| Compound | Symmetry | Functional | Remark | Enthalpy of formation [eV atom⁻¹] |
|---|---|---|---|---|
| Nb$_{2}$V$_{2}$Si$_{3}$ | C2/m | MACE-MPA-0 (machine-learned potential) | - | -0.4 |
| C$_{12}$H$_{4}$Sb$_{2}$Se$_{2}$ | P$\bar{1}$ | LDA | doubtful: it includes the strain energy of another functional's geometry | 0.6 |
| SnMo$_{2}$S$_{2}$Se$_{4}$ | P3m1 | HSE | doubtful: it includes the strain energy of another functional's geometry | -0.3 |
| GaSF | Amm2 | RPA@r2SCAN | - | -1.5 |